crystal & system & method & remark & result \\
\hline
bare Ru(0001) surface & reaction Si(OH)(OtBu)3 → Si(OH)(OtBu)2* + OtBu* (Si(OH)(OtBu)3 = tris(tert-butoxy)(hydroxy)silane), 1.01 nm² cell, gas at 10 Pa & transition-state theory on r2SCAN+rVV10 & this method missed its lab check on sticking probabilities; crowded by its periodic images; the product can fall back, so it assumes a further step that takes 1 s & log10 of the net rate per site in s⁻¹ at 150 °C, for this reaction in the absence of competing ones 4.2; log10 of the net rate per site in s⁻¹ at 250 °C, for this reaction in the absence of competing ones 4.2; log10 of the net rate per site in s⁻¹ at 350 °C, for this reaction in the absence of competing ones 4.1; log10 of the net rate per site in s⁻¹ at 450 °C, for this reaction in the absence of competing ones 2.4 \\
native oxide of molybdenum, modeled as amorphous MoO$_{3}$ with 4.1 OH per nm² & reaction O-H* + Si(nPr)(OMe)3 → O-Si(nPr)(OMe)2* + MeOH (Si(nPr)(OMe)3 = trimethoxy(propyl)silane), 1.46 nm² cell, gas at 10 Pa & transition-state theory on HSE06-D3(BJ)//r2SCAN+rVV10 & r2SCAN+rVV10 missed its lab check on sticking probabilities; a lower path may exist; one patch of a glass that a learned potential made & log10 of the net rate per site in s⁻¹ at 150 °C, for this reaction in the absence of competing ones -3.3; log10 of the net rate per site in s⁻¹ at 250 °C, for this reaction in the absence of competing ones -3.4; log10 of the net rate per site in s⁻¹ at 350 °C, for this reaction in the absence of competing ones -3.4; log10 of the net rate per site in s⁻¹ at 450 °C, for this reaction in the absence of competing ones -3.5 \\
amorphous HfO2 with 6.7 OH per nm² & reaction O-H* + MoCl5 → O-MoCl4* + HCl at a full inhibitor layer of ethanol (bound by EtOH + OH* → C2H5O* + H2O; 5.9 per nm²), 1.19 nm² cell, gas at 10 Pa & transition-state theory on r2SCAN+rVV10 & not checked against measurements; from a constrained structure, not a true saddle; one patch of a glass that a learned potential made; with estimated vibrations & log10 of the net rate per site in s⁻¹ at 250 °C, for this reaction in the absence of competing ones -4.2; log10 of the net rate per site in s⁻¹ at 400 °C, for this reaction in the absence of competing ones -3.7; log10 of the net rate per site in s⁻¹ at 550 °C, for this reaction in the absence of competing ones -3.4 \\
amorphous Si$_{3}$N$_{4}$ with 4.3×10¹⁴ cm⁻² NH$_{2}$ and 4.3×10¹⁴ cm⁻² NH & reaction EtOH → OEt* + H* (by O-H scission, opening one of the surface's Si-N bonds; EtOH = ethanol), 1.16 nm² cell, gas at 10 Pa & transition-state theory on HSE06-D3(BJ)//r2SCAN+rVV10 & r2SCAN+rVV10 missed its lab check on sticking probabilities; its edge-sharing tetrahedra may be unusually reactive; one patch of a glass that a learned potential made; the product can fall back, so it assumes a further step that takes 1 s; the slab has a lower form & log10 of the net rate per site in s⁻¹ at 150 °C, for this reaction in the absence of competing ones -6.8; log10 of the net rate per site in s⁻¹ at 250 °C, for this reaction in the absence of competing ones -5.6; log10 of the net rate per site in s⁻¹ at 350 °C, for this reaction in the absence of competing ones -5.9; log10 of the net rate per site in s⁻¹ at 450 °C, for this reaction in the absence of competing ones -6.8 \\
amorphous SiO$_{2}$ after drying, with exposed, strained Si and a free OH coverage of 1.4 per nm² & reaction O-H* + B2H6 → O-B2H5* + H2, 1.45 nm² cell, gas at 10 Pa & transition-state theory on rev-vdW-DF2//r2SCAN+rVV10 & this method missed its lab check on sticking probabilities; one patch of a glass that a learned potential made; other bonds change too; the slab has a lower form; with estimated vibrations & log10 of the net rate per site in s⁻¹ at 150 °C, for this reaction in the absence of competing ones -8.1; log10 of the net rate per site in s⁻¹ at 250 °C, for this reaction in the absence of competing ones -6.3; log10 of the net rate per site in s⁻¹ at 350 °C, for this reaction in the absence of competing ones -5.1; log10 of the net rate per site in s⁻¹ at 450 °C, for this reaction in the absence of competing ones -4.2 \\
bare W(110) surface & reaction HfCp(NMe2)3 → C11H22HfN3* + H* (by C-H scission; HfCp(NMe2)3 = (cyclopentadienyl)tris(dimethylamido)hafnium) at a full inhibitor layer of acetylacetone (enol) (bound by Hacac → C5H7O2* + ½ H2; 2.7 per nm²), 1.48 nm² cell, gas at 10 Pa & transition-state theory on r2SCAN+rVV10 & not checked against measurements; a product has no bond to the surface, and might desorb; assumes that the H is carried off; with estimated vibrations & log10 of the net rate per site in s⁻¹ at 150 °C, for this reaction in the absence of competing ones -25.6; log10 of the net rate per site in s⁻¹ at 250 °C, for this reaction in the absence of competing ones -22.1; log10 of the net rate per site in s⁻¹ at 350 °C, for this reaction in the absence of competing ones -19.6 \\
bare Mo(110) surface & reaction [C8H17S]* + Mo(CO)6 → [C8H17S]Mo(CO)5* + CO at a full inhibitor layer of 1-octanethiol (bound by OctSH → C8H17S* + ½ H2; 5.9 per nm²), 1.54 nm² cell, gas at 10 Pa & transition-state theory on rev-vdW-DF2//r2SCAN+rVV10 & not checked against measurements; a higher saddle may lie on the way; from a constrained structure, not a true saddle; other bonds change too; the top may be a constrained point on the way into the layer; with estimated vibrations & log10 of the net rate per site in s⁻¹ at 150 °C, for this reaction in the absence of competing ones -41.2; log10 of the net rate per site in s⁻¹ at 250 °C, for this reaction in the absence of competing ones -34.1; log10 of the net rate per site in s⁻¹ at 350 °C, for this reaction in the absence of competing ones -29.1 \\
amorphous Al$_{2}$O$_{3}$ with 7.2 OH/nm² & reaction W(CO)6 → W(CO)5* + CO at a full inhibitor layer of (dimethylamino)trimethylsilane (bound by SiMe3(NMe2) + H* → SiC3H9* + C2H7N; 2.7 per nm²), 1.11 nm² cell, gas at 10 Pa & transition-state theory on r2SCAN+rVV10 & not checked against measurements; one patch of a glass that a learned potential made; the slab has a lower form; with estimated vibrations & log10 of the net rate per site in s⁻¹ at 150 °C, for this reaction in the absence of competing ones -28.1; log10 of the net rate per site in s⁻¹ at 250 °C, for this reaction in the absence of competing ones -22.9; log10 of the net rate per site in s⁻¹ at 350 °C, for this reaction in the absence of competing ones -19.3 \\
TiN(111) capped by 1 ML O in the next-layer N positions, with one in three O bearing H & reaction O-H* + MoCl5 → O-MoCl4* + HCl, 0.93 nm² cell, gas at 10 Pa & transition-state theory on r2SCAN+rVV10 & this method missed its lab check on sticking probabilities; includes a rearrangement of the surface; the saddle may be that of another motion & log10 of the net rate per site in s⁻¹ at 150 °C, for this reaction in the absence of competing ones 2.7; log10 of the net rate per site in s⁻¹ at 250 °C, for this reaction in the absence of competing ones 4.1; log10 of the net rate per site in s⁻¹ at 350 °C, for this reaction in the absence of competing ones 4.1; log10 of the net rate per site in s⁻¹ at 450 °C, for this reaction in the absence of competing ones 4.1 \\
bare Cu(111) surface & reaction [C4H9S]* + CoCp2 → C5H5* + [C4H9S]Co(C5H5) (CoCp2 = bis(cyclopentadienyl)cobalt) at a full inhibitor layer of butanethiol (bound by BuSH → C4H9S* + ½ H2; 6.1 per nm²), less one molecule per cell,, 1.48 nm² cell, gas at 10 Pa & transition-state theory on rev-vdW-DF2//r2SCAN+rVV10 & not checked against measurements; a lower path may exist; an inhibitor lifts off the surface, over an unknown barrier; an unconfirmed saddle; the separated products may be too high; with estimated vibrations & log10 of the net rate per site in s⁻¹ at 150 °C, for this reaction in the absence of competing ones -29.5; log10 of the net rate per site in s⁻¹ at 250 °C, for this reaction in the absence of competing ones -24.1; log10 of the net rate per site in s⁻¹ at 350 °C, for this reaction in the absence of competing ones -20.4 \\
monoclinic ZrO$_{2}$($\bar{1}$11), hydroxylated (4.5 bridging OH per nm²) & reaction O-[C4H12NSi]* + Zr(NMe2)4 → O-Zr(NMe2)3* + [C4H12NSi]NMe2* (Zr(NMe2)4 = tetrakis(dimethylamido)zirconium) at a full inhibitor layer of bis(dimethylamino)dimethylsilane (bound by SiMe2(NMe2)2 + H* → SiC4H12N* + C2H7N; 2.3 per nm²), less one molecule per cell,, 1.33 nm² cell, gas at 10 Pa & transition-state theory on r2SCAN+rVV10 & not checked against measurements; an unconfirmed saddle; other bonds change too; the product can fall back, so it assumes a further step that takes 1 s; with estimated vibrations & log10 of the net rate per site in s⁻¹ at 150 °C, for this reaction in the absence of competing ones -34.9; log10 of the net rate per site in s⁻¹ at 250 °C, for this reaction in the absence of competing ones -27.7; log10 of the net rate per site in s⁻¹ at 350 °C, for this reaction in the absence of competing ones -25.1 \\
OH-covered Cu$_{2}$O(100) (5.6 bridging OH per nm²), a model for native Cu oxide & reaction O-H* + HfCp(OMe)3 → O-Hf(C5H5)(OMe)2* + MeOH (HfCp(OMe)3 = (cyclopentadienyl)trimethoxohafnium), 1.43 nm² cell, gas at 10 Pa & transition-state theory on rev-vdW-DF2//r2SCAN+rVV10 & this method missed its lab check on sticking probabilities & log10 of the net rate per site in s⁻¹ at 150 °C, for this reaction in the absence of competing ones 4.1; log10 of the net rate per site in s⁻¹ at 250 °C, for this reaction in the absence of competing ones 3.2; log10 of the net rate per site in s⁻¹ at 350 °C, for this reaction in the absence of competing ones 2.0; log10 of the net rate per site in s⁻¹ at 450 °C, for this reaction in the absence of competing ones 1.2 \\
AlN(0001) with a mixed 3:1 NH$_{2}$:NH$_{3}$ termination, one group on every top Al atom & reaction N-H* + SiMe3(NMe2) → N-SiMe3* + HNMe2 (SiMe3(NMe2) = (dimethylamino)trimethylsilane), 1.00 nm² cell, gas at 10 Pa & transition-state theory on ωB97M-V//r2SCAN+rVV10 & r2SCAN+rVV10 missed its lab check on sticking probabilities; a lower path may exist; the polar slab has an unscreened field & log10 of the net rate per site in s⁻¹ at 150 °C, for this reaction in the absence of competing ones -28.8; log10 of the net rate per site in s⁻¹ at 250 °C, for this reaction in the absence of competing ones -23.9; log10 of the net rate per site in s⁻¹ at 350 °C, for this reaction in the absence of competing ones -20.6; log10 of the net rate per site in s⁻¹ at 450 °C, for this reaction in the absence of competing ones -18.2 \\
bare Co(0001) surface & reaction Ru(EtCp)2 → Ru(EtCp)* + EtCp* (Ru(EtCp)2 = bis(ethylcyclopentadienyl)ruthenium) at a full inhibitor layer of acetylacetone (enol) (bound by Hacac → C5H7O2* + ½ H2; 2.7 per nm²), 1.47 nm² cell, gas at 10 Pa & transition-state theory on optB88-vdW//r2SCAN+rVV10 & not checked against measurements; from a constrained structure, not a true saddle; the final products' energy is unknown; with estimated vibrations & log10 of the net rate per site in s⁻¹ at 150 °C, for this reaction in the absence of competing ones -49.3; log10 of the net rate per site in s⁻¹ at 250 °C, for this reaction in the absence of competing ones -40.1; log10 of the net rate per site in s⁻¹ at 350 °C, for this reaction in the absence of competing ones -33.8 \\
bare Pt(111) surface & reaction MoOCl4 → MoOCl3* + Cl*, 1.07 nm² cell, gas at 10 Pa & transition-state theory on r2SCAN+rVV10 & this method missed its lab check on sticking probabilities; an upper limit; its electronic state is in doubt; no saddle was found & log10 of the net rate per site in s⁻¹ at 150 °C, for this reaction in the absence of competing ones 4.2; log10 of the net rate per site in s⁻¹ at 250 °C, for this reaction in the absence of competing ones 4.2; log10 of the net rate per site in s⁻¹ at 350 °C, for this reaction in the absence of competing ones 4.1; log10 of the net rate per site in s⁻¹ at 450 °C, for this reaction in the absence of competing ones 4.1 \\
amorphous Ta2O5 with 4.7 OH per nm² & reaction [C4H9S]* + Hf(NMe2)4 → NMe2* + [C4H9S]Hf(NMe2)3 (Hf(NMe2)4 = tetrakis(dimethylamido)hafnium) at a full inhibitor layer of butanethiol (bound by BuSH + OH* → C4H9S* + H2O; 3.1 per nm²), less one molecule per cell,, 1.27 nm² cell, gas at 10 Pa & transition-state theory on r2SCAN+rVV10 & not checked against measurements; no saddle was found; one patch of a glass that a learned potential made; the products lie above the transition state; the slab has a lower form; with estimated vibrations & log10 of the net rate per site in s⁻¹ at 150 °C, for this reaction in the absence of competing ones 4.1; log10 of the net rate per site in s⁻¹ at 250 °C, for this reaction in the absence of competing ones 4.0; log10 of the net rate per site in s⁻¹ at 350 °C, for this reaction in the absence of competing ones 2.9 \\